DFT results

When the (001) WMo₆ surface [#139] (thickness t = 11.0 Å) is calculated with hybrid DFT (HSE06), the work function Φ is 3.64 eV.

When the (100) WAl surface [#129] (thickness t = 13.0 Å) is calculated with hybrid DFT (HSE06), the electronic density of states near the Fermi level (within about 0.2 eV) is 0.398 states/eV per atom.

When Sc₃Zr₃MnSb₂ [#189] is calculated with PET-OMat-S (machine-learned potential), the B_0 is 84 GPa.

We ran DFT (r2SCAN) on the (010) Ag₂AsSe₃ surface [#44] (thickness t = 12.0 Å) (remark: doubtful) and found that its work function Φ is 5.40 eV.

When IrRh₂In₄ [#166] is calculated with r2SCAN+SOC (remark: doubtful: it includes the strain energy of another functional's geometry), the formation energy per atom is -0.38 eV per atom.

We ran rev-vdW-DF2 on the neutral point defect V_La (site 1 of 5) in La₁₄YAl [#123] (32 atoms/cell) and found that its electronic density of states near the Fermi level (within about 0.4 eV) is 1.412 states/eV per atom.

When the (100) RuCo₂CuAl₄ surface [#139] (thickness t = 3.9 Å) is calculated with DFT (r2SCAN), the surface energy per unit area is 2.00 J m-2.

We ran M06-SX on Sb substituting for Se (site 2 of 3) in Cd5Zn2Se3Te4 [R3m] (1 in 9) (remark: doubtful) and found that its net spin magnetic moment per cell is 0.000 μB and its maximum site-projected spin moment is 0.082 μB.

When the (001) Sc₃Au₂Ga₄ surface [#12] (thickness t = 7.3 Å) is calculated with hybrid DFT (HSE06), the electronic density of states near the Fermi level (within about 0.2 eV) is 0.422 states/eV per atom.

When the point defect Pb_In in MgLaZn₂In [#119] (1 of 5 replaced) is calculated with DFT (r2SCAN), the electronic density of states near the Fermi level (within about 0.4 eV) is 0.459 states/eV per atom.

When Fe3Al [I4/mmm] is calculated with PBEsol+SOC, the electronic density of states near the Fermi level (within about 0.2 eV) is 0.890 states/eV per atom, the maximum site-projected spin moment is 2.315 μB and the maximum on-site orbital magnetic moment (absolute value) is 0.065 μB. As measured, Fe3Al (DO3, Fm-3m) has an ordered moment of 2.18 μB (for Fe, 300 K, Fe_II site, spin moment, corrected to perfect atomic order).

We ran DFT (r2SCAN) on the point defect S_P in Ca₂Ni₄PAs₃ [#115] (1 of 4 replaced) and found that its substitutional energy is -0.04 eV.

We ran rMS-RPBEl on the point defect P_N (next to 3 Ga and 1 In) in InGa₃N₃As [#8] (1 of 12 replaced) and found that its electronic density of states near the Fermi level (within about 0.4 eV) is 0.070 states/eV per atom.

When the (100) surface of RhNiP [P4/nmm] (6.9 Å film) is calculated with r2SCAN+rVV10, the work function Φ is 4.96 eV.

When a (0001) slab of CaZrO₃ (calcium zirconium trioxide) [#148] (thickness t = 10.1 Å) is calculated with TASK, the VBM depth below vacuum is 4.10 eV.

When cubic barium metastannate [#221] is calculated with DFT-PBEsol, the B_0 is 151 GPa. Experiment gives it a bulk modulus of 145.87 GPa (ceramic, 298 K, 95% dense, derived from measured E and G).